## AlH2(N(CH3)2) adsorbed on Al/Cu-terminated θ-CuAl2(101)
optB88-vdW//rev-vdW-DF2 results
remark: the same calculation in rev-vdW-DF2 missed its lab check on binding energies
ΔG of adsorption at 200 °C and a pressure of 10 Pa, harmonic adsorbate model: -0.63 eV
ΔG of adsorption at 300 °C and a pressure of 10 Pa, harmonic adsorbate model: -0.36 eV
ΔG of adsorption at 400 °C and a pressure of 10 Pa, harmonic adsorbate model: -0.09 eV

## atomic fluorine adsorbed on RuAl(110) exposing both Al and Ru atoms
RPBE//rev-vdW-DF2 results
remark: the same calculation in rev-vdW-DF2 missed its lab check on binding energies
ΔG of adsorption at 200 °C and a pressure of 10 Pa, harmonic adsorbate model: -3.20 eV
ΔG of adsorption at 300 °C and a pressure of 10 Pa, harmonic adsorbate model: -3.00 eV
ΔG of adsorption at 400 °C and a pressure of 10 Pa, harmonic adsorbate model: -2.80 eV

## Ir(MeCp)(cod) adsorbed on Ir(100), cod: 1,5-cyclooctadiene
r2SCAN+rVV10//rev-vdW-DF2 results
remark: the same calculation in rev-vdW-DF2 missed its lab check on binding energies
ΔG of adsorption at 200 °C and a pressure of 10 Pa, harmonic adsorbate model: -0.74 eV
ΔG of adsorption at 300 °C and a pressure of 10 Pa, harmonic adsorbate model: -0.45 eV
ΔG of adsorption at 400 °C and a pressure of 10 Pa, harmonic adsorbate model: -0.17 eV

## SiI₃OCH(CH₃)₂* on Si/Ti-terminated Ti₅Si₃(0001)
optB88-vdW//rev-vdW-DF2 results
remark: the same calculation in rev-vdW-DF2 missed its lab check on binding energies; the program warned about an electronic state; an adsorbate has partly split
ΔG of adsorption at 200 °C and a pressure of 10 Pa, harmonic adsorbate model: -1.89 eV
ΔG of adsorption at 300 °C and a pressure of 10 Pa, harmonic adsorbate model: -1.58 eV
ΔG of adsorption at 400 °C and a pressure of 10 Pa, harmonic adsorbate model: -1.29 eV

## Co(tmeda)Cl2 adsorbed on Co/Si-terminated CoSi2(110), tmeda: tetramethylethylenediamine
optB88-vdW//rev-vdW-DF2 results
remark: the same calculation in rev-vdW-DF2 missed its lab check on binding energies; some starts fell apart, so it may be short-lived
ΔG of adsorption at 200 °C and a pressure of 10 Pa, harmonic adsorbate model: -0.81 eV
ΔG of adsorption at 300 °C and a pressure of 10 Pa, harmonic adsorbate model: -0.49 eV
ΔG of adsorption at 400 °C and a pressure of 10 Pa, harmonic adsorbate model: -0.17 eV

## AlCl₂F on the Al-terminated (101̄1) surface of Ni₂Al₃
optB88-vdW//rev-vdW-DF2 results
remark: the same calculation in rev-vdW-DF2 missed its lab check on binding energies
ΔG of adsorption at 200 °C and a pressure of 10 Pa, harmonic adsorbate model: -1.37 eV
ΔG of adsorption at 300 °C and a pressure of 10 Pa, harmonic adsorbate model: -1.11 eV
ΔG of adsorption at 400 °C and a pressure of 10 Pa, harmonic adsorbate model: -0.86 eV

## SiHCl₃* on Rh(100)
r2SCAN+rVV10//rev-vdW-DF2 results
remark: the same calculation in rev-vdW-DF2 missed its lab check on binding energies; some starts fell apart, so it may be short-lived
ΔG of adsorption at 200 °C and a pressure of 10 Pa, harmonic adsorbate model: 0.32 eV
ΔG of adsorption at 300 °C and a pressure of 10 Pa, harmonic adsorbate model: 0.55 eV
ΔG of adsorption at 400 °C and a pressure of 10 Pa, harmonic adsorbate model: 0.78 eV

## Ti(CH3CH(CH3)O)4 adsorbed on Si/Ti-terminated C54-TiSi2(131) (axes a < b < c)
optB88-vdW//rev-vdW-DF2 results
remark: the same calculation in rev-vdW-DF2 missed its lab check on binding energies
ΔG of adsorption at 200 °C and a pressure of 10 Pa, harmonic adsorbate model: -2.26 eV
ΔG of adsorption at 300 °C and a pressure of 10 Pa, harmonic adsorbate model: -1.91 eV
ΔG of adsorption at 400 °C and a pressure of 10 Pa, harmonic adsorbate model: -1.56 eV